crystal & space group & case & functional & remark & result \\
\hline
Al2SiO & I-42d & holes & r2SCAN + SOC & The undoped crystal's own electrons and holes change the coefficient by 10 μV/K or more up to 10²⁰ per cm³ at 300 K, up to 10²¹ at 600 K and up to 10²¹ at 900 K, and the second set's often at heavier doping and lower temperature too. Those values hang on the overlap, and on giving electrons and holes the same relaxation time. r2SCAN can close a real gap. HSE06 gives these bands no gap & maximum power factor divided by relaxation time at room temperature 4.1 ×10¹⁰ W/(m K² s); maximum power factor divided by relaxation time at 600 K 15 ×10¹⁰ W/(m K² s); maximum power factor divided by relaxation time at 900 K 28 ×10¹⁰ W/(m K² s) \\
CdC2O4·3H2O & P-1 & holes & r2SCAN + SOC & The holes are so heavy that they may hop rather than move in bands, which the calculation assumes & maximum power factor divided by relaxation time at room temperature 12 ×10¹⁰ W/(m K² s); maximum power factor divided by relaxation time at 600 K 13 ×10¹⁰ W/(m K² s); maximum power factor divided by relaxation time at 900 K 14 ×10¹⁰ W/(m K² s) \\
YMoB4 & Pbam & holes & r2SCAN + SOC & The undoped crystal's own electrons and holes change the coefficient by 10 μV/K or more up to 10¹⁸ per cm³ at 300 K, up to 10¹⁹ at 600 K and up to 10²⁰ at 900 K, and the second set's often at heavier doping and lower temperature too. Those values, of which some even have their sign reversed, hang on the gap, and on giving electrons and holes the same relaxation time. r2SCAN usually makes a gap too narrow. HSE06 gives these bands a gap of 0.54 eV & maximum power factor divided by relaxation time at room temperature 16 ×10¹⁰ W/(m K² s); maximum power factor divided by relaxation time at 600 K 29 ×10¹⁰ W/(m K² s); maximum power factor divided by relaxation time at 900 K 40 ×10¹⁰ W/(m K² s) \\
SrB2O4 & P2_1/c & electron carriers & HSE06 + SOC & - & maximum power factor per unit relaxation time (PF/τ) for Seebeck magnitudes ≥ 100 μV/K at room temperature 8.2 ×10¹⁰ W/(m K² s) \\